crystal & symmetry & method & fraction of electron scattering due to polar phonons in the pure crystal at 900 K [%] & ratio of the maximum n-type power factor along the best axis to the worst-axis power factor at the same carrier concentration (AMSET, 900 K) & n-type PF_max at 900 K (AMSET, best axis) [μW/(cm K²)] & n-type electrical conductivity from AMSET at a carrier density of 10¹⁹ cm⁻³ and T = 900 K [S/cm] & electron mobility at n = 10¹⁹ cm⁻³ and 900 K (AMSET) [cm² V⁻¹ s⁻¹] \\
\hline
tetragonal InNaS2 & I-42d & AMSET without the carriers' screening of phonons (r2SCAN's bands fitted to HSE06's, with spin-orbit coupling) & 86 & 1.1 & 2.8 & 22 & 14 \\
tetragonal AsB2P & I-42d & AMSET without the carriers' screening of phonons (r2SCAN's bands fitted to HSE06's, with spin-orbit coupling) & 22 & 1.1 & 144.2 & 250 & 156 \\
tetragonal Li2PbS4Si & I-42m & AMSET without the carriers' screening of phonons (r2SCAN's bands fitted to HSE06's, with spin-orbit coupling) & 99 & 1.3 & 4.4 & 8 & 5 \\
In6WO12 & R-3 & AMSET without the carriers' screening of phonons (r2SCAN's bands fitted to HSE06's, with spin-orbit coupling) & 99 & 1.3 & 2.1 & 21 & 13 \\